Computed values

[GGA-PBEsol] Fe3Pt6Mn2Ni (C2/m) (remark: not the ground state): mixing energy relative to FePt2Ni and FePt2Mn in the P4/mmm structure = 2.040 meV atom⁻¹, isotropic Poisson ratio (VRH) = 0.302, polycrystalline longitudinal sound velocity = 4.732 km/s, polycrystalline shear wave velocity = 2.519 km/s, Debye temperature (elastic) = 351.8 K